Computed values

trigonal GST147 by r2SCAN+D4 -> crystallographic density Dx 6.30 g cm⁻³, E_compound − E_competing phases 4 meV/atom; vs observed: density 6.503 g/cm³ (trigonal, calculated from lattice parameters)
rhombohedral CoH6Nd (No. 166) by r2SCAN+rVV10 -> crystallographic density Dx 5.51 g cm⁻³, E_compound − E_competing phases -32 meV/atom
orthorhombic GaOZr3 (No. 63) by r2SCAN+rVV10 -> crystallographic density Dx 7.10 g cm⁻³, E_compound − E_competing phases -3 meV/atom, cohesive energy 6.30 eV per atom, density of states at the Fermi energy 0.47 per eV per atom
orthorhombic Cd2MgSe2Te (No. 36) by r2SCAN+rVV10 -> crystallographic density Dx 4.98 g cm⁻³, cohesive energy 2.92 eV per atom
MgSb2Te4 (R-3m) by r2SCAN+rVV10 -> crystallographic density Dx 5.90 g cm⁻³, E_compound − E_competing phases 18 meV/atom, cohesive energy 2.84 eV per atom
double perovskite strontium aluminum niobate by r2SCAN+rVV10 -> crystallographic density Dx 5.54 g cm⁻³, E_compound − E_competing phases -67 meV/atom, cohesive energy 6.52 eV per atom
triclinic Ca16MnO48Sn15 (No. 2) by r2SCANh -> crystallographic density Dx 5.55 g cm⁻³, E_compound − E_competing phases 6 meV/atom
orthorhombic As3Ge3K (No. 62) by r2SCAN+rVV10 -> crystallographic density Dx 4.51 g cm⁻³, E_compound − E_competing phases 13 meV/atom, cohesive energy 3.43 eV per atom
hexagonal Al3EuPd2 (No. 191) by r²SCAN -> crystallographic density Dx 6.75 g cm⁻³, E_compound − E_competing phases -21 meV/atom, cohesive energy 4.33 eV per atom, density of states at the Fermi energy 0.71 per eV per atom
2H-AgGaO2 (P63/mmc) by r2SCAN+U+rVV10 -> crystallographic density Dx 7.35 g cm⁻³, E_compound − E_competing phases -67 meV/atom
triclinic Al8O28PdSi7 (No. 1) by r²SCAN -> crystallographic density Dx 3.38 g cm⁻³, cohesive energy 6.18 eV per atom
tetragonal Fe3Pt4 (No. 139) by r²SCAN -> crystallographic density Dx 15.94 g cm⁻³, E_compound − E_competing phases 76 meV/atom, cohesive energy 5.50 eV per atom, density of states at the Fermi energy 0.55 per eV per atom